DFT results

r2SCAN predicts that an O atom (bonded to 4 In; 3.60 Å from the defect) at an O vacancy (charge +2; the missing O was bonded to 1 In and 2 Ga; nearest metals Ga at 1.9 Å, Ga at 2.2 Å, In at 2.7 Å, Ga at 3.2 Å and Zn at 3.5 Å) in amorphous InGaZnO4 of low density (5.24 g/cm³) (remark: not checked against measurements; a learned potential made the glass; without the cell's charged background, about 0.2 eV higher per unit of positive charge; with the core hole its sign may differ) has an initial-state O 1s binding energy relative to the average for oxygen in the defect-free film of 0.72 eV and an O 1s binding energy shift without final-state effects, relative to the same atom in the absence of the defect of -0.04 eV.